First-principles data

At the optB88-vdW//rev-vdW-DF2 level, HI* → H* + I* on F-precovered Ru(0001) (11.8 F/nm²) (1.02 nm² cell) (remark: the same calculation in rev-vdW-DF2 missed its lab check on clean surfaces' barriers) shows an ETS − EIS, with the adsorbed reactant as initial state of 0.60 eV and a reverse reaction barrier with respect to separately adsorbed products of 1.33 eV.